Computed values

At the r²SCAN+rVV10 level, the (10-13) facet of MgPdBi [P6_3/mmc] (remark: perhaps lowered by a distortion) shows an E_surf of 0.51 J m-2.

At the DFT-r2SCAN level, CdGe2O5 [Pbam] shows a mass density of 6.53 g/cc, a ΔE vs. competing phases of 7 meV/atom and an E_coh of 4.58 eV/atom.

According to DFT-r2SCAN, Mn4Rh3Te4 [I-42m] has a shear modulus of 29 GPa and an elastic modulus of 79 GPa.

At the r²SCAN+U level, LiMoO2 [Pmmn] shows a theoretical minimum direct band gap of 3.33 eV.

At the DFT-r2SCAN level, the (11-2) facet of CoFe5N6 [C2] shows an E_surf of 1.42 J m-2.

At the DFT-r2SCAN level, La5Mg [P4/mmm] shows an enthalpy of formation of -0.05 eV/atom.

At the DFT-r2SCAN level, Au2Cd3 [P-3m1] shows an enthalpy of formation of -0.22 eV/atom.

According to DFT-r2SCAN, the (110) surface of SmGaN [P4/nmm] has an E_surf of 0.69 J m-2.

According to r²SCAN+rVV10, Ba2XeO6 [P-3m1] has a volume of 14.6 Å^3/atom.

At the r²SCAN+rVV10 level, Ba3Zr2S7 [Cmcm] shows a ΔE vs. competing phases of 54 meV/atom.

According to r²SCANh, wurtzite-derived Mg2SbN3 has a theoretical E_gap of 2.71 eV.

According to DFT-PBEsol, the (21-30) facet of AuMoN2 [P6_3/mmc] has a work function Φ of 5.11 eV.